Calculated properties

According to SevenNet-0 (machine-learned potential), CdZn3Te4 (No. 115) ((001) in-plane biaxial strain of +1.6%) has an energy relative to the unstrained cell of 1.975 meV/atom and a mean in-plane stress, positive in tension of 0.604 GPa.
At the HISS level, SrHfPtAs2 (No. 119) shows a volume of 23 Å³/atom.
According to PBEsol, Hf2TaNbC4 (No. 139) (remark: without LO-TO splitting) has a highest zone-center phonon of 678 cm-1.
At the MACE-MPA-0+D3(BJ) (machine-learned potential) level, KNaBa2Br6 (R3) shows a volume of 39 Å³/atom.
According to LDA, TaNi (No. 11) has a density of states within about 0.2 eV of the Fermi level of 1.008 states/eV per atom and a mean Fermi velocity of 3.264 10⁵ m/s.
According to HSE06, CoIn2 (P4/mmm) (remark: doubtful: it includes the strain energy of another functional's geometry) has a formation energy of 0.2 eV/atom.
According to vdW-DF-cx, WSe3 (Pm-3m) (+0.8% biaxial strain in the (001) plane) (remark: doubtful) has an energy relative to the unstrained cell of 1.604 meV/atom.
According to MS0, Mg3BN3 (magnesium boron nitride) (No. 123) (-1.2% strain applied along the [001] axis) has an energy relative to the unstrained cell of 1.473 meV/atom and a uniaxial stress, positive in tension of -3.373 GPa.
At the r²SCAN+SOC level, TaWTi (No. 38) shows a density of states within about 0.2 eV of the Fermi level of 1.068 states/eV per atom.
According to PBEsol, SrGa2 (strontium digallide) (No. 141) has a formation energy of -0.5 eV/atom.
According to BEEF-vdW, 1T-niobium diselenide has a density of states within about 0.2 eV of the Fermi level of 0.640 states/eV per atom and a mean Fermi velocity of 4.266 10⁵ m/s.
According to WC, RuAl4 (P-6m2) (on the lattice of AgAl4) has a density of states within about 0.2 eV of the Fermi level of 0.530 states/eV per atom.
At the DD-RSH-CAM level, RbC2O2 (No. 12) shows a calculated smallest direct gap of 6.449 eV.
According to PBEsol, Au3Ag2 (No. 12) ((001) in-plane biaxial strain of +1.2%) has a lowest optical phonon at the zone centre (negative if imaginary) of 68.12 cm⁻¹.
According to PBEsol, Rh4SiP (R-3m) has a lowest optical phonon at the zone centre (negative if imaginary) of 144.5 cm⁻¹, a resistivity from phonons at 300 K (in the basal plane) of 6.451 μΩ cm, a resistivity from phonons at 300 K (along c) of 5.904 μΩ cm, an electron-phonon coupling constant λ of 0.302 and an electrons' mean free path at 300 K of 13.09 nm.
According to DD-RSH-CAM, HZnOF (No. 62) has a calculated smallest direct gap of 7.722 eV.